LAK on r2SCAN geometries predicts that a Zn atom (bonded to 4 O at 1.92 to 2.07 Å) in amorphous InGaZnO4 with a low mass density of 5.24 g cm⁻³ (pristine, quenched model 5) (remark: such values missed their lab check; a learned potential made the glass) has a ⁶⁷Zn quadrupole coupling C_Q (eQV_zz/h) of -15.9 MHz.
r2SCAN meta-GGA gives a Zn atom (bonded to 5 O; 3.96 Å from the defect) at an O vacancy holding one H (charge -1; as H on metal; the missing O was bonded to 1 In and 3 Zn; nearest metals Zn at 1.6 Å, Zn at 1.8 Å, In at 2.0 Å, Zn at 2.1 Å and Zn at 3.5 Å) in amorphous In-Ga-Zn-O (In:Ga:Zn = 1:1:4) (remark: such values missed their lab check; a learned potential made the glass; it may ionize in a larger cell; metals trap two of the electrons, and in HSE06 such forms are almost never as stable as charge +1) a ⁶⁷Zn quadrupole coupling C_Q (eQV_zz/h) of 27.8 MHz and a ηQ of 0.55.
LAK on r2SCAN geometries gives a Zn atom (bonded to 4 O; 3.19 Å from the defect) at interstitial H (charge -1; as a hydroxyl; nearest metals Zn at 2.3 Å, Zn at 2.4 Å, In at 2.7 Å, Zn at 2.7 Å and Zn at 2.8 Å) in amorphous In-Zn oxide (In:Zn = 1:3) (remark: such values missed their lab check; a learned potential made the glass; it may ionize in a larger cell; metals trap two of the electrons, and in HSE06 such forms are almost never as stable as charge +1) a ⁶⁷Zn quadrupole coupling C_Q (eQV_zz/h) of -25.0 MHz.
HSE06 on r2SCAN geometries predicts that a Zn atom (neighbours O at 1.93, 1.94, 1.97 and 2.07 Å; nearest metal Zn at 2.87 Å; 2.25 Å from the defect) at interstitial H (charge +1; as a hydroxyl; nearest metals Zn at 2.2 Å, Zn at 2.5 Å, Zn at 2.5 Å, In at 2.7 Å and Zn at 3.1 Å) in amorphous In-Ga-Zn oxide (In:Ga:Zn = 1:1:2) (remark: such values missed their lab check; a learned potential made the glass) has a ⁶⁷Zn quadrupole coupling C_Q (eQV_zz/h) of 15.1 MHz and a ηQ of 0.67.
r2SCAN with semicore states gives a Zn atom (bonded to 4 O at 1.89 to 2.12 Å) in amorphous In-Ga-Zn oxide (In:Ga:Zn = 5:1:6) (defect-free, quenched sample 3) (remark: such values missed their lab check; a learned potential made the glass) a ⁶⁷Zn quadrupole coupling C_Q (eQV_zz/h) of 27.2 MHz.
LAK on r2SCAN geometries gives a Zn atom (bonded to 4 O; 3.85 Å from the defect) at an O vacancy (charge 0; the missing O was bonded to 2 Ga and 2 Zn; nearest metals Ga at 1.4 Å, Ga at 1.6 Å, Zn at 2.1 Å, Zn at 2.5 Å and Zn at 3.3 Å) in amorphous In-Ga-Zn-O (In:Ga:Zn = 1:3:6) (remark: such values missed their lab check; a learned potential made the glass) a ⁶⁷Zn quadrupole coupling C_Q (eQV_zz/h) of 25.1 MHz.
LAK on r2SCAN geometries predicts that a Zn atom (bonded to 4 O; 3.26 Å from the defect) at an O vacancy (charge 0; the missing O was bonded to 3 In and 1 Zn; nearest metals In at 1.7 Å, In at 2.1 Å, Zn at 2.3 Å, In at 2.4 Å and Zn at 3.3 Å) in amorphous In-Ga-Zn-O (In:Ga:Zn = 4:1:1) (remark: such values missed their lab check; a learned potential made the glass; it may ionize in a larger cell; the sign means little, as η is near 1) has a ⁶⁷Zn quadrupole coupling C_Q (eQV_zz/h) of -15.8 MHz.